{"compound": "(11-20)-oriented ZnCdSeTe surface", "space_group": "R3m", "system": "slab thickness = 4.3 Å", "method": "DFT (PBEsol)", "calculated band gap Eg [eV]": 2.09}
{"compound": "hexagonal La2O3", "space_group": "P-3m1", "system": "(0001) surface, 6.0 Å film", "method": "PBEsol+D3(BJ)+SOC", "calculated band gap Eg [eV]": 3.80, "lab value": "bulk La2O3 (P-3m1): band gap 5.5 eV"}